First-principles data

| crystal | symmetry | system | expt. | method | remark | mean electron mass [m_e] |
|---|---|---|---|---|---|---|
| HfSnSiO6 | P2, no. 3 | - | - | DFT (LDA) | - | 0.73 |
| MoW3Te8 | P-6m2, no. 187 | -1.2% uniaxial strain along [11-20] | - | DFT-PBEsol | doubtful | 0.44 |
| Cd5SeTe4 | R3m, no. 160 | - | - | revTPSS | - | 0.07 |
| CsKMgTe2 | P-4m2 | - | - | DFT-PBEsol | - | 0.25 |
| Al2GaInO6 | R3, no. 146 | - | - | DFT-PBE | - | 0.28 |
| GaS | - | sheet | - | DFT-r2SCAN | - | 0.51 |
| rutile titania | P4_2/mnm, no. 136 | at 12 GPa | TiO2 (anatase, I41/amd) at ambient pressure: electron mass 1 m_e (single crystal) | DFT (LDA) | doubtful | 0.74 |
| MgTiO3 | P4mm | - | - | SCAN | doubtful | 1.02 |
| SnCs2Br4Cl2 | I4/mmm, no. 139 | - | - | DFT-PBEsol | - | 0.40 |
| NaSbSe2 | R-3m | - | - | DFT-PBEsol | - | 0.16 |
| cubic cesium lead tribromide | - | - | - | DFT (LDA) | - | 0.19 |
| rhombohedral BTO | R3m, no. 160 | -1.6% uniaxial strain along [0001] | BaTiO3 (P4mm): electron mass 6.5 m_e (n-type) | DFT-PBE | - | 1.55 |
| Al3ScN4 | P3m1, no. 156 | - | - | DFT-PBEsol | - | 0.92 |
| TiZrSr2O6 | P4/mcc, no. 124 | - | - | DFT-PBEsol | - | 0.79 |
| BiLi5O | F-43m, no. 216 | at 8 GPa | - | PBE+D3(BJ) | - | 0.11 |
| Ge3Si3N8 | Pm, no. 6 | - | - | optB88-vdW | - | 0.40 |
| orthorhombic tin monoselenide | Pnma, no. 62 | +2.4% biaxial strain in the (100) plane | - | LDA (VWN) | - | 0.19 |
| Li2NbAsO6 | R3 | -1.5% uniaxial strain along [0001] | - | DFT-PBEsol | - | 1.13 |
| Ga3InSe3S | P3m1, no. 156 | - | - | PBE+D3(BJ) | - | 0.12 |
| AlGa3O6 | R3, no. 146 | -3% biaxial strain in the (0001) plane | - | DFT-PBE | - | 0.28 |
| GeSi9 | R3m, no. 160 | +2% uniaxial strain along [1-100], other dimensions held | - | GFN1-xTB (tight binding) | - | 0.34 |
| In2ClBr | P4/mmm, no. 123 | - | - | DFT-r2SCAN | doubtful | 0.20 |
| Cu2ClBr | P3m1, no. 156 | - | - | DFT-PBE | - | 0.17 |
| SMoO6 | P42_12, no. 90 | - | - | DFT-PBEsol | doubtful: the gap is so narrow that the bands may be inverted | 0.62 |
| titanium orthosilicate | P2, no. 3 | - | - | DFT-PBEsol | doubtful | 5.17 |
| TiHfSi2O8 | Pmmm, no. 47 | -3% biaxial strain in the (010) plane | - | DFT-r2SCAN | - | 0.77 |
| 3C-silicon carbide | F-43m, no. 216 | -1% uniaxial strain along [001] | unstrained SiC (zincblende, F-43m): electron mass 0.31 m_e | DFT (LDA) | doubtful: the result may have an error that comes from the set-up or the analysis | 0.30 |
| AlInN2 | Pna2_1, no. 33 | +2% uniaxial strain along [010], other dimensions held | - | DFT-PBE | - | 0.17 |
| SiSn | R3m, no. 160 | -3% biaxial strain in the (0001) plane | - | DFT-PBE | doubtful | 0.21 |
| AlInO3 | R3m, no. 160 | - | - | DFT-PBEsol | - | 0.25 |
| Ge4S3Se5 | C2 | -1% biaxial strain in the (001) plane | - | optB88-vdW | - | 0.55 |
| Al2SeS | - | sheet | - | DFT-PBE | - | 0.53 |